otherwise hydrogen-covered silicon (001)-(2×1) surface with SB steps in the rebonded configuration, reaction SiHCl3(g) → SiCl3* + H* (dissociative adsorption) at the two atoms of the upper terrace's last dimer (bare Si and bare Si), 4.73 nm² supercell
functional: transition-state theory on r2SCAN+rVV10
remark: this method missed its lab check on barriers
log10 k (s⁻¹) for barrier crossing from the adsorbed state, 800 °C: 10.0
log10 k (s⁻¹) for barrier crossing from the adsorbed state, 1000 °C: 10.2

bare β-Si3N4(0001), etch step CHF3(g) → CHF (on 1 N) + 2 F (each on 1 Si), with the surface's Si-N parted (CHF3 breaking its C-F bond), 1.50 nm² cell
functional: transition-state theory on rev-vdW-DF2//r2SCAN+rVV10
remark: not checked against measurements; the surface is metastable, as it has a lower form
log10(k/s⁻¹) for barrier crossing from the start of the reaction path at 25 °C: 11.0
log10(k/s⁻¹) for barrier crossing from the start of the reaction path at 250 °C: 11.8
log10(k/s⁻¹) for barrier crossing from the start of the reaction path at 600 °C: 12.2

H-terminated Si0.5Ge0.5(001)-(2×1), pseudomorphically strained to Si (−2.0%), reaction Si3H8(g) + H* → SiH3* + Si2H6(g) (exchange with a surface group; the molecule's Si atom gives one of its own H atoms to the leaving group, and takes the surface's) at a surface Si atom, 2.36 nm² supercell
functional: transition-state theory on ωB97M-V//r2SCAN+rVV10 with a CCSD(T) cluster correction
remark: not checked against measurements; a higher saddle may lie on the way; one random arrangement of the alloy
log10 k (s⁻¹) for barrier crossing from the adsorbed state, 800 °C: 3.0
log10 k (s⁻¹) for barrier crossing from the adsorbed state, 1000 °C: 4.6

silanol-terminated SiO2(101) in the α-cristobalite structure, αOH = 4.9 OH/nm² (single silanols only), reaction O-H* + Si(OEt)4 → O-Si(OEt)3* + EtOH (first ligand exchange), 1.63 nm² supercell
functional: transition-state theory on ωB97M-V//r2SCAN+rVV10
remark: r2SCAN+rVV10 missed its lab check on barriers
log10 k (s⁻¹) for barrier crossing from the adsorbed state, 100 °C: -4.8
log10 k (s⁻¹) for barrier crossing from the adsorbed state, 200 °C: -1.1
log10 k (s⁻¹) for barrier crossing from the adsorbed state, 300 °C: 1.2
log10 k (s⁻¹) for barrier crossing from the adsorbed state, 400 °C: 2.9